Computed values

## Fm-3m TaC(100)/P63/mmc MoTe2(0001)
r²SCAN+rVV10 results
shortest distance across: 3.07 Å
interface dipole: -0.57 eV

## crystalline MoTiC2 deposited on Al2O3, with 7 O/nm² at the interface
r²SCAN with HSE06 band edges results
remark: a learned potential made the glass; doubtful
hole barrier: 3.367 eV

## YSi on a Si(001) substrate, with segregated Ga
DFT-r2SCAN results
interface energy: 0.81 J/m²

## Ta0.9La0.1O1.46N0.63 gate dielectric on GaN
r²SCAN with hybrid band edges results
remark: a learned potential made the glass; this method failed a lab check: barrier for electrons
electron barrier: 0.659 eV

## P63/mmc MoTe2(0001) covered by P-3m1 Ge2Sb2Te5(0001)
r²SCAN+rVV10 with HSE06 band edges results
valence offset (film less substrate): 0.64 eV
conduction offset (film less substrate): -0.24 eV

## RhTe on a 4H-SiC(000-1) substrate
DFT-r2SCAN results
interface energy: 0.99 J/m²

## Fm-3m LaSe(100)/P63/mmc Li3As(10-11)
r²SCAN+rVV10 results
shortest distance across: 2.34 Å
interface dipole: 0.49 eV

## Pmmn Cu3Sn(100)/R-3c Fe2O3(01-12)
r²SCAN+rVV10 results
remark: this method failed a lab check: work of separation
work of separation: 1.32 J/m²

## In0.5Al0.5As/In0.625Al0.375As on InP(001)
HSE06 with spin–orbit coupling results
electron barrier from the first layer into the second: -0.177 eV
hole barrier from the first layer into the second: -0.104 eV
calculated first layer's gap: 1.429 eV
calculated second layer's gap: 1.149 eV

## Imma NiFe2O4(100) [spinel (110)] covered by Fm-3m ThO2(110)
r²SCAN+rVV10 with HSE06 band edges results
valence offset (film less substrate): -1.17 eV
conduction offset (film less substrate): 2.35 eV

## F-43m BP(111)A covered by F-43m GaN(111)B, lattice match 4
r²SCAN+rVV10 with dielectric-dependent hybrid r²SCAN band edges results
remark: not checked against measurements
valence offset (film less substrate): -2.24 eV
conduction offset (film less substrate): -0.75 eV

## monolayer PdS2 stacked on monolayer ZrS2
HSE06 with r²SCAN's spin-orbit shift results
calculated lower sheet's gap: 1.981 eV
calculated upper sheet's gap: 2.214 eV

## Ta3Ti deposited on SiO2
DFT-r2SCAN results
remark: a learned potential made the glass
effective work function: 3.940 eV
work function of the parted electrode: 3.656 eV

## largely disordered Al3Pb deposited on HfO2, with 7 O/nm² at the interface
DFT-r2SCAN results
remark: a learned potential made the glass; this method failed its lab check
effective work function: 3.520 eV

## monolayer MoSeTe stacked on monolayer PtTeSe
r²SCAN+rVV10 with HSE06 band edges results
remark: this method failed a lab check: barrier for holes
hole barrier from the lower sheet into the upper: -0.430 eV

## P4/mcc TaTe4(100) on R3m MoS2(0001)
r²SCAN+rVV10 results
remark: this method failed a lab check: work of separation
work of separation: 0.26 J/m²